| crystal | symmetry | system | measured | functional | remark | result |
|---|---|---|---|---|---|---|
| Ga$_3$NP$_2$ | #156 | O$_{N}$ defect, 1/4 substitution | - | PBEsol | - | ΔE$_{sub}$ -2.22 eV |
| δ-NW | #187 | (11$\bar{2}$0) slab, 5.7 Å thick | NW (phase not stated): work function = 5 eV (capacitor top electrode material) | PBE | - | work function φ 4.46 eV |
| Ga$_4$S$_2$SeTe | #156 | Br$_{Te}$ defect, 1/4 substitution | - | PBE+D3(BJ) | - | ΔE$_{sub}$ -0.16 eV |
| W2Mo2S5Se3 | P3m1 | - | - | HSE06@PBE | - | theoretical widest DOS gap near the Fermi level E$_F$ 0.815 eV; theoretical energy gap between occupied and unoccupied states 0.815 eV |
| B20 GeRu | - | (001) slab, 9.7 Å thick | - | PBEsol | - | work function φ 4.67 eV |
| BiSb$_3$Se$_3$Te$_3$ | #8 | S$_{Te}$ defect (site 3 of 3), 1/9 substitution | - | PBE+D3(BJ) | - | ΔE$_{sub}$ -0.21 eV |
| gamma-InSe | #160 | sheet, 1-layer slab | - | PET-OMAD-S+D3(BJ) (machine-learned potential) | - | E$_f$ -0.32 eV atom⁻¹ |
| CoPt | Pmma | (001) surface, 13.7 Å film | - | AM05 | - | electronic density of states near the Fermi level (within about 0.2 eV) 1.188 states/eV per atom; spin polarisation near the Fermi level -64.98 %; maximum atom-resolved spin moment 1.919 μ_B |
| MgO$_4$Zn$_3$ | #156 | - | - | r2SCAN | - | cell length a 3.247 Å; lattice parameter c 10.35 Å |
| In$_2$N$_4$ScY | #12 | (010) slab, 8.3 Å thick | - | PBEsol | - | E$_{surf}$ 2.14 J m-2 |
| Ga$_4$STe$_3$ | #8 | - | - | LDA | - | mean atomic volume 26.6 A^3/atom |
| Ge$_2$HfO$_8$Si | #3 | V$_{O}^{×}$ defect (next to 1 Ge, 1 Hf and 1 Si), 24 atoms per supercell, pure elements as reference | - | RPBE | doubtful: it includes the strain energy of another functional's geometry | formation energy E$_f$ 4.79 eV |
| ilmenite-type GeO$_3$Zn | - | Cr$_{Ge}$ defect, dopant: Cr, 12.5% | - | PBEsol+U | - | total magnetization of the cell 2 μ_B; maximum atom-resolved spin moment 2.407 μ_B |
| Br$_3$ClCr$_4$Mg$_4$P$_4$ | #44 | - | - | PBEsol | - | electronic density of states near the Fermi level (within about 0.4 eV) 0.377 states/eV per atom; spin polarisation near the Fermi level 98.89 %; maximum atom-resolved spin moment 3.562 μ_B; ΔH$_{mix}$ relative to MgCrPBr (Pmm2) and MgCrPCl (Pmm2) 1.673 meV atom⁻¹ |
| chalcopyrite GeP$_2$Zn | - | - | formation enthalpy = -96.7 kJ/mol | BLYP | - | E$_f$ -0.23 eV atom⁻¹ |
| HfZrGe2O8 | I-4 | neutral O vacancy (site 1 of 2), 24-atom cell, from the pure elements | - | SevenNet-0+D3(BJ) (machine-learned potential) | - | formation energy E$_f$ 4.18 eV |